## Sc2Ba2O5 (space group P4/mmm)
r²SCAN+SOC results
Seebeck coefficient along a at zero doping and T = 900 K: -304 μV K⁻¹
intrinsic Seebeck coefficient along the c axis at 900 K: -1161 μV K⁻¹

## LiMgPdSn-type AlCoFeV
r²SCAN+SOC results
magnetocrystalline anisotropy energy per unit volume: -0.54 MJ/m³
MAE: -0.080 meV per magnetic atom

## IrMg2Ge2 (space group P4/mbm)
r2SCAN results
(Vxx − Vyy)/Vzz at the Mg site: 0.31
EFG Vzz (Ir): 29.6 ×10²¹ V/m²
(Vxx − Vyy)/Vzz at the Ir site: 0.00

## TiZrCa2O6 (space group P21/c)
r2SCAN results
polaron-renormalized electron effective mass: 2.3 mₑ

## Cu2AgSbS4 (space group I-42m), p-type carriers
HSE06+SOC results
S at carrier concentration 1e+18 cm⁻³ and T = 300 K: 461 μV K⁻¹
S at carrier concentration 1e+19 cm⁻³ and T = 300 K: 278 μV K⁻¹
S at carrier concentration 1e+20 cm⁻³ and T = 300 K: 148 μV K⁻¹
S at carrier concentration 1e+21 cm⁻³ and T = 300 K: 59 μV K⁻¹

## Fe4YGe2 (space group P42/mnm)
r²SCAN+SOC results
magnetocrystalline anisotropy energy per unit volume: -1.05 MJ/m³
MAE: -0.17 meV per magnetic atom

## Zr8Sc2O19 (space group P-4m2), p-type carriers
HSE06+SOC results
remark: The holes are so heavy that they may hop rather than move in bands, which the calculation assumes
S at carrier concentration 1e+18 cm⁻³ and T = 900 K: 790 μV K⁻¹
S at carrier concentration 1e+19 cm⁻³ and T = 900 K: 592 μV K⁻¹
S at carrier concentration 1e+20 cm⁻³ and T = 900 K: 394 μV K⁻¹
S at carrier concentration 1e+21 cm⁻³ and T = 900 K: 197 μV K⁻¹

## Li2VO6P (space group Pna21)
r2SCAN results
single-axis rms displacement u_rms (Li, 298 K): 0.126 Å
single-axis rms displacement u_rms (V, 298 K): 0.075 Å
single-axis rms displacement u_rms (P, 298 K): 0.071 Å
single-axis rms displacement u_rms (O, 298 K): 0.091 Å

## Ba2Ca3Bi4 (space group P21/c)
r²SCAN+SOC results
remark: The undoped crystal's own electrons and holes change the coefficient by 10 μV/K or more up to 10¹⁸ per cm³ at 300 K, up to 10¹⁹ at 600 K and up to 10²⁰ at 900 K, and the second set's often at heavier doping and lower temperature too. Those values hang on the gap, and on giving electrons and holes the same relaxation time. r2SCAN usually makes a gap too narrow. HSE06 gives these bands a gap of 0.31 eV
intrinsic S at T = 300 K along the principal axis with the smallest σ: -2 μV K⁻¹

## Sr4As2O (space group I4/mmm), interstitial Sr, in the growth that favours it most
r²SCAN+rVV10 with HSE06 band edges results
remark: further charges may be stable
energy of formation for net charge +1 with the electron chemical potential at the VBM: 0.43 eV

## Ga3Co4Zr2 (space group Cmce)
r²SCAN+SOC results
Zr orbital moment for magnetization along the b axis: -0.014 μ_B

## CoH2Br2 (space group C2/m)
r²SCAN+U+rVV10 shifted to the HSE06 gap results
direct optical absorption onset E_onset at 10 μm⁻¹: 4.63 eV

## Sn5In7 (space group Pmm2)
r2SCAN results
hull distance: 109 meV per atom

## GaNbO4 (gallium niobate) (space group I-4), electrons in the conduction band
HSE06+SOC results
peak thermoelectric power factor per relaxation time at 300 K: 7.6 ×10¹⁰ W/(m K² s)

## IrRuFe14 (space group Cmmm)
r2SCAN results
EFG Vzz (Ir): -2.29 ×10²¹ V/m²
(Vxx − Vyy)/Vzz at the Ir site: 0.77

## PdTiP (space group Pnma)
r²SCAN+SOC results
magnetocrystalline anisotropy energy per unit volume: 0.14 MJ/m³
MAE: 0.037 meV per magnetic atom
μ₀H_a: 1.6 T
κ (magnetic hardness): 1.89
theoretical maximum energy product: 10 kJ/m³

## PbI2 on BiITe
r²SCAN+rVV10 results
interface dipole Δ: -0.05 eV

## Ba3TeS2 (space group P-3m1)
HSE06+SOC results
conductivity-to-relaxation-time ratio (undoped, a direction, 900 K): 2.8e-05 ×10¹⁸ per Ω m s
undoped electrical conductivity over relaxation time along the c axis at 900 K: 1.9e-05 ×10¹⁸ per Ω m s

## Mo2Cs3Br9 (space group P63/mmc)
r²SCAN+SOC results
MAE: 0.015 meV per magnetic atom

## a-In0.5Ta0.5O1.71N0.19 gate dielectric on 4H-SiC
r2SCAN results
remark: a learned potential made the glass
relative permittivity of the insulating film at optical frequencies: 4.300

## V2MnGa (space group Immm)
r²SCAN+SOC results
magnetocrystalline anisotropy energy per unit volume: 0.22 MJ/m³
MAE: 0.025 meV per magnetic atom

## CoP2O6 (cobalt metaphosphate) (space group C2/c), at T = 300 K
r²SCAN+U results
lattice component of thermal conductivity (κl): 2.2 W/m·K
kL (no isotope scattering): 2.2 W/m·K
κL at 100 nm grain size: 1.8 W/m·K
thermal diffusivity of the lattice: 1.0 mm²/s
heat-capacity-weighted mean anharmonic linewidth relative to frequency (%): 2.1

## IrMn2S4 (space group P4122), Mössbauer signal from 193Ir nuclei
r2SCAN results
QS(Ir): -0.97 mm/s
EFG Vzz (Ir): -6.11 ×10²¹ V/m²
(Vxx − Vyy)/Vzz at the Ir site: 0.39

## Pt(111) on AlPO4(10−12)
r²SCAN+rVV10 with HSE06 band edges results
n-type SBH: 3.99 eV